| compound | symmetry | method | theoretical band gap of the insulating spin channel [eV] |
|---|---|---|---|
| tetragonal BiO$_{2}$U$_{2}$ | I4/mmm, tetragonal | r2SCAN | 1.00 |